DFT results

When GaCaSb2 [P1] is calculated with the learned potential PET-MAD, at its own relaxed structure and not DFT's, the volume V after geometry optimisation with a machine-learned force field is 30.09 Å^3/atom, the MLFF-predicted E_form after MLFF relaxation is -0.516 eV atom⁻¹ and the ΔE_MLIP vs. competing phases (all phases MLIP-relaxed) is 158 meV per atom. When Cr2Si [Cmmm] is calculated with the learned potential PET-OMATPES, at its own relaxed structure and not DFT's, the volume V after geometry optimisation with a machine-learned force field is 11.66 Å^3/atom, the MLFF-predicted E_form after MLFF relaxation is -0.242 eV atom⁻¹ and the ΔE_MLIP vs. competing phases (all phases MLIP-relaxed) is 91 meV per atom.